r2SCAN-D4//ωB97X-D3(BJ) run on gas-phase dissociative ionization e⁻ + RhCp(OH2) → RhCp⁺ + H2O + 2 e⁻ (remark: not checked against measurements) finished: thermodynamic energy threshold E_thr at 0 K = 7.16 eV
ωB97M-V//ωB97X-D3(BJ) run on gas-phase dissociative ionization e⁻ + SiF3(NEtMe) → SiF3⁺ + NEtMe + 2 e⁻ (remark: not checked against measurements) finished: thermodynamic energy threshold E_thr at 0 K = 13.57 eV
r2SCAN-D4//ωB97X-D3(BJ) run on the gas-phase ion-pair formation e⁻ + Ni(MeCp)H → Ni(MeCp)⁺ + H⁻ + e⁻ (remark: not checked against measurements; a ground state's spin is unsure) finished: thermodynamic energy threshold E_thr at 0 K = 8.89 eV
PBE0-D3(BJ)//ωB97X-D3(BJ) run on the gas-phase dissociative electron attachment e⁻ + OsO3F2 → OsO2F2 + O⁻ (remark: not checked against measurements) finished: thermodynamic energy threshold E_thr at 0 K = 2.05 eV
r2SCAN-D4//ωB97X-D3(BJ) run on gas-phase dissociative ionization e⁻ + ZnMe(iPr) → Zn(iPr) + CH3⁺ + 2 e⁻ (remark: not checked against measurements) finished: thermodynamic energy threshold E_thr at 0 K = 12.92 eV
ωB97M-V//ωB97X-D3(BJ) run on gas-phase electron-impact dissociative ionization e + CH2OH → CH2⁺ + OH + 2e, parent molecule: hydroxymethyl radical (remark: not checked against measurements) finished: thermodynamic energy threshold E_thr at 0 K = 14.84 eV
r2SCAN-D4//ωB97X-D3(BJ) run on the gas-phase dissociative electron attachment e⁻ + Zn(OH)(hfac) → Zn(OH) + hfac⁻, hfac: hexafluoroacetylacetonato (remark: not checked against measurements) finished: thermodynamic energy threshold E_thr at 0 K = 0.18 eV
ωB97M-V//ωB97X-D3(BJ) run on formation of the AsBr2⁺/H⁻ ion pair in electron collisions with free AsHBr2 molecules (remark: not checked against measurements) finished: thermodynamic energy threshold E_thr at 0 K = 10.38 eV
CCSD(T)//ωB97X-D3(BJ) run on gas-phase dissociative ionization e⁻ + Mg(OH)(OiPr) → Mg(OH) + OiPr⁺ (rearranged) + 2 e⁻ (remark: not checked against measurements) finished: thermodynamic energy threshold E_thr at 0 K = 9.91 eV
PBE0-D3(BJ)//ωB97X-D3(BJ) run on gas-phase dissociative electron attachment e⁻ + ZnMe(NCO) → Zn(NCO) + CH3⁻ (remark: not checked against measurements) finished: thermodynamic energy threshold E_thr at 0 K = 3.31 eV
r2SCAN-D4//ωB97X-D3(BJ) run on gas-phase dissociative ionization e⁻ + AlMe2(OCH2CF3) → AlMe(OCH2CF3)⁺ (rearranged) + CH3 + 2 e⁻ (remark: not checked against measurements) finished: thermodynamic energy threshold E_thr at 0 K = 9.38 eV
B2GP-PLYP-D3(BJ)//ωB97X-D3(BJ) run on gas-phase dissociative ionization e⁻ + BCl2(OMe) → BCl2⁺ + OCH3 + 2 e⁻ (remark: not checked against measurements) finished: thermodynamic energy threshold E_thr at 0 K = 13.10 eV
PBE0-D3(BJ)//ωB97X-D3(BJ) run on the gas-phase dissociative electron attachment e⁻ + SiPhCl3 → SiCl3 + Ph⁻ (remark: not checked against measurements) finished: thermodynamic energy threshold E_thr at 0 K = 3.30 eV
B2GP-PLYP-D3(BJ)//ωB97X-D3(BJ) run on formation of the NHCl⁺/H⁻ ion pair in electron collisions with free NH2Cl molecules (remark: not checked against measurements; a ground state's spin is unsure) finished: thermodynamic energy threshold E_thr at 0 K = 13.72 eV
PBE0-D3(BJ)//ωB97X-D3(BJ) run on gas-phase ion-pair formation e⁻ + HfMe(NMe2)2 → HfMe(NMe2)⁺ + NMe2⁻ + e⁻ (remark: not checked against measurements) finished: thermodynamic energy threshold E_thr at 0 K = 9.43 eV
CCSD(T)//ωB97X-D3(BJ) run on gas-phase dissociative ionization e⁻ + GaMe3(AsH3) → GaMe3⁺ + AsH3 + 2 e⁻ (remark: not checked against measurements) finished: thermodynamic energy threshold E_thr at 0 K = 8.89 eV
ωB97M-V//ωB97X-D3(BJ) run on gas-phase dissociative ionization e⁻ + Ge(OH)(acac) → Ge(OH)⁺ + acac + 2 e⁻, acac: acetylacetonato (remark: not checked against measurements) finished: thermodynamic energy threshold E_thr at 0 K = 10.83 eV
ωB97M-V//ωB97X-D3(BJ) run on gas-phase electron-impact dissociative ionization e + WH2Cl2 → WHCl2⁺ + H + 2e (remark: not checked against measurements) finished: thermodynamic energy threshold E_thr at 0 K = 11.09 eV
CCSD(T)//ωB97X-D3(BJ) run on gas-phase dissociative ionization e⁻ + Al(allyl)Me2 → AlMe2⁺ + allyl + 2 e⁻ (remark: not checked against measurements) finished: thermodynamic energy threshold E_thr at 0 K = 9.13 eV
B2GP-PLYP-D3(BJ)//ωB97X-D3(BJ) run on process GaF(OH)(g) + e⁻ → Ga(OH)(g) + F⁺(g) + 2e⁻ (remark: not checked against measurements) finished: thermodynamic energy threshold E_thr at 0 K = 20.58 eV
CCSD(T)//ωB97X-D3(BJ) run on gas-phase dissociative ionization e⁻ + Ga(OMe) → Ga + OCH3⁺ (rearranged) + 2 e⁻ (remark: not checked against measurements) finished: thermodynamic energy threshold E_thr at 0 K = 11.29 eV
ωB97M-V//ωB97X-D3(BJ) run on formation of the FeBr(CO)⁺/Br⁻ ion pair in electron collisions with free FeBr2(CO) molecules (remark: not checked against measurements) finished: thermodynamic energy threshold E_thr at 0 K = 7.80 eV
PBE0-D3(BJ)//ωB97X-D3(BJ) run on gas-phase negative ion formation via e⁻ + H2O2 → HO2⁻ + H, parent molecule: hydrogen peroxide (remark: not checked against measurements) finished: thermodynamic energy threshold E_thr at 0 K = 2.69 eV
ωB97M-V//ωB97X-D3(BJ) run on reaction CF3CH=CHCF3(g) + e⁻ → CF3CHCCF3⁺(g) + H⁻(g) + e⁻, parent molecule: (E)-1,1,1,4,4,4-hexafluoro-2-butene (remark: not checked against measurements) finished: thermodynamic energy threshold E_thr at 0 K = 13.82 eV